DFT results

According to MACE-MPA-0 (machine-learned potential), Cr2PAs in Pmn21, #31 (uniaxially strained by +3% along [010]) has a V/N of 13.6 Å^3/atom.